First-principles data

VInO3 (space group R3c, rhombohedral) by AM05 (remark: doubtful: it includes the strain energy of another functional's geometry) → energy relative to the composition-weighted average of In2O3 and V2O3 in their R-3c forms 71.94 meV/atom